1. clean Si(001)-(2×1) surface, band of the antisymmetric Si-H stretch of SiH2 bonded to two Si (one mode per cell) at the reacting site after the step SiH2(g) → SiH2* (at the two atoms of one dimer (bare Si and bare Si)), 2.4 nm² cell: rev-vdW-DF2 (remark: the product may have lower forms) harm. freq. 2152 cm⁻¹
2. otherwise H-covered 4H-SiC(11-20), band of the bend of SiH bonded to three C (the highest in wavenumber of 3 such; one mode per cell) at the reacting site after the step SiH4(g) → SiH3* + H* (at two bonded surface atoms (bare Si and bare C)), 1.1 nm² cell: r²SCAN+rVV10 (remark: the product may have lower forms) harm. freq. 911 cm⁻¹
3. α-cristobalite SiO$_2$(101) surface with 4.9 single silanol groups per nm², band of the O-H stretch of OH bonded to Ru and Si (one mode per cell) at the reacting site after the step O-H* + RuCp2 → O-Ru(C5H5)* + CpH, 1.6 nm² cell: GGA-PBEsol (remark: such values missed their lab check in r2SCAN+rVV10; the product may have lower forms) harm. freq. 3694 cm⁻¹
4. beta-Si3N4 (space group P63/m), interstitial C, charge +4, Cs symmetry, local vibrational mode: the 2nd highest of 2: RPBE at r²SCAN's lattice harm. freq. 1363 cm⁻¹
5. hydroxylated monoclinic HfO2(-111), with 2.3 terminal OH and 2.3 bridging OH per nm², band of the Hf-Cl stretch of Cl bonded to two Hf (one mode per cell) at the reacting site after the step O-H* + O-HfCl3* → (O)2HfCl2* + HCl (earlier: HfCl4 binds at O-H and loses Cl as HCl), 1.3 nm² cell: r²SCAN+rVV10 (remark: such values missed their lab check in r2SCAN+rVV10; the product may have lower forms) harm. freq. 350 cm⁻¹, harmonic frequency with H replaced by D 350 cm⁻¹
6. clean Ge(001)-(2×1) surface, band of the antisymmetric Si-H stretch of SiH3 bonded to Si (one mode per cell) at the reacting site after the step Si2H6(g) → Si2H5* + H* (at neighbouring atoms of two dimers in one row (bare Ge and bare Ge)), 2.6 nm² cell: rev-vdW-DF2 (remark: the product may have lower forms) harm. freq. 2146 cm⁻¹